## oxygen-vacancy–nitrogen complex near the interface of an amorphous Al2O3 film on amorphous InGaZn4O7, 6.4 Å from interface 1 on the amorphous InGaZn4O7 side
r2SCAN meta-GGA results
remark: one site in one model; not checked against measurements
dissociation energy for release of a free N atom, defect charge q = 0 in both initial and final states: 3.63 eV
E_bind of N (isolated-atom reference, positive = stable against loss of the atom), E_F at the amorphous InGaZn4O7 CBM: 4.69 eV

## ferroelectric lithium metaniobate [R3c], Ru on the Li site
HSE06 hybrid DFT results
remark: less sure for a partly filled d or f shell; the host's gap is unsure
trap level E_t − E_v (5+/4+): 0.77 eV
trap depth E_c − E_t (5+/4+): 4.46 eV
trap level E_t − E_v (4+/3+): 2.03 eV
trap depth E_c − E_t (4+/3+): 3.20 eV
trap level E_t − E_v (3+/2+): 2.62 eV
trap depth E_c − E_t (3+/2+): 2.61 eV

## O adatom on Ti(0001)
DFT (PBEsol) results
remark: the same calculation in r2SCAN+rVV10 missed its lab check on barriers; the program warned about an electronic state
adatom migration barrier for hopping in the most favorable direction: 0.682 eV

## CH2CHCHC/IrAl(110) with mixed Al/Ir termination
RPBE//rev-vdW-DF2 results
remark: the same calculation in rev-vdW-DF2 missed its lab check
energy of formation from CH4(g) and H2(g): 5.58 eV

## a shorted capacitor of tetragonal (P42/nmc) Hf0.5Zr0.5O2 (100) between Ti-ended TiN(111) electrodes, 8 cation planes thick, ordered alloy, clamped to the polar phase's lattice, pseudocubic indices, fourfold axis in the plane along the polar phase's long axis, rock-salt TiN strained to fit the film, abrupt single-domain model
PBEsol on r2SCAN+rVV10 geometries results
remark: not checked against measurements
magnitude of the out-of-plane electric field in the film: 0.0 MV/cm

## MeNH2 adsorbed on Si(100)-(2×1), with one OH and one H on each dimer, and every OH on the same side of the row, intact molecule, surface coverage 0.85 nm^-2
RPBE-D3//r2SCAN+rVV10 results
remark: not checked against measurements
binding energy to the surface (negative if bound): -0.76 eV

## gas-phase electron-impact dissociative ionization e + Al(SiH3)Cl2 → Al(SiH3)Cl⁺ + Cl + 2e
CCSD(T)//ωB97X-D3(BJ) results
remark: not checked against measurements
0 K thermochemical limit for the reaction: 11.80 eV

## germanium [Fd-3m], ordered substitutional alloy with Mg occupying 1/16 of the Ge sites, neutral Ge15Mg supercell, space group F-43m, (111)[11-2] shear, all other stress components relaxed
HSE06 on r2SCAN geometries results
remark: on a coarse k-mesh that may miss the band edges
band gap at the r2SCAN peak stress (highest occupied to lowest unoccupied level, zero if the solute adds carriers): 0.00 eV

## gas-phase reaction MoOCl4 + Si(OSiH3)3 → MoCl4 + Si(O)(OSiH3)3, second reactant: a molecular model of an E′ centre, which is a threefold Si with an unpaired electron; surface modeled: silica
PW6B95-D3(BJ)//ωB97X-D3(BJ) results
remark: not checked against measurements; the pair has a much lower bound form, so the molecule may stay on the site instead
ΔH_r(T = 298 K): -54.5 kJ/mol

## gaseous SnCpMe3, name: (cyclopentadienyl)trimethyltin
ωB97X-D3(BJ) results
Hirshfeld charge on Sn: 0.53 e
total Hirshfeld charge of the cyclopentadienyl group: -0.17 e
Hirshfeld partial charge on each Me ligand: -0.12 e

## monoclinic (P21/c) HfO2 with Lu on 6.25% of the cation sites and compensating vacancies on 1.56% of the O sites, clamped to the polar phase's (001) plane at 0% biaxial strain, in its own lowest orientation, one quasi-random Hf30Lu2O63 cell
r2SCAN meta-GGA results
remark: not checked against measurements
minimum pseudocubic lattice parameter: 5.041 Å
intermediate pseudo-cubic cell parameter: 5.255 Å
longest pseudocubic axis: 5.291 Å

## aqueous complexation reaction [Pt(NH3)2(H2O)2]2+ + NH3 = [Pt(NH3)3(H2O)]2+ + H2O
LC-ωPBE-D3(BJ)/SMD//B3LYP-D4 with no outer waters results
remark: the same calculation in ωB97M-V/SMD missed its lab check; the method's mean absolute error on like measurements is 8.8 log units
log10 of the stability constant at 25 °C: 14.5